{"formula": "C8H8F4I2N2", "sg": "P21/c", "xc": "r²SCAN+rVV10", "dNN(C–H) [Å]": 1.09, "dNN(C–N) [Å]": 1.15, "dNN(C–F) [Å]": 1.34, "dNN(C–I) [Å]": 2.17}
{"formula": "MgZnSi2O6 orthopyroxene", "xc": "DFT (r2SCAN)", "dNN(Si–O) [Å]": 1.61, "dNN(Zn–O) [Å]": 1.93, "dNN(Mg–O) [Å]": 2.03}
{"formula": "FeRuSb6", "sg": "C2/m", "xc": "r²SCAN+rVV10", "dNN(Ru–Sb) [Å]": 2.60, "dNN(Fe–Sb) [Å]": 2.62}
{"formula": "monoclinic Ba2CuSi2O7", "xc": "r²SCAN+U", "dNN(Si–O) [Å]": 1.60, "dNN(Cu–O) [Å]": 1.94, "dNN(Ba–O) [Å]": 2.63}
{"formula": "CsIn2VCl6", "sg": "P21/c", "xc": "r²SCAN+U+rVV10", "dNN(V–Cl) [Å]": 2.37, "dNN(In–Cl) [Å]": 2.93, "dNN(Cs–Cl) [Å]": 3.48}
{"formula": "Ca2SiS4", "sg": "Ama2", "xc": "DFT (r2SCAN)", "dNN(Si–S) [Å]": 2.12, "dNN(Ca–S) [Å]": 2.71}
{"formula": "NaLiGe2F6", "sg": "C2/c", "xc": "DFT (r2SCAN)", "dNN(Ge–F) [Å]": 1.83, "dNN(Li–F) [Å]": 1.83, "dNN(Na–F) [Å]": 2.21}
{"formula": "Cu2NpIrO8", "sg": "Cmmm", "xc": "r²SCAN+U", "dNN(Ir–O) [Å]": 1.91, "dNN(Cu–O) [Å]": 1.97, "dNN(Np–O) [Å]": 1.98}
{"formula": "Sr2GaSnN", "sg": "P2_1/m", "xc": "r²SCAN+rVV10", "dNN(Ga–N) [Å]": 1.87, "dNN(Sr–N) [Å]": 2.49, "dNN(Ga–Sn) [Å]": 2.61}
{"formula": "Y2AgZn4Ga3", "sg": "P-4m2", "xc": "DFT (r2SCAN)", "dNN(Zn–Ga) [Å]": 2.38, "dNN(Ag–Zn) [Å]": 2.55, "dNN(Y–Ga) [Å]": 3.15}
{"formula": "K3CdCl5", "sg": "I4/mcm", "xc": "r²SCAN+rVV10", "dNN(Cd–Cl) [Å]": 2.45, "dNN(K–Cl) [Å]": 3.03}
{"formula": "Co2AgAl3", "sg": "P4/mmm", "xc": "DFT (r2SCAN)", "dNN(Co–Al) [Å]": 2.43, "dNN(Ag–Al) [Å]": 2.82}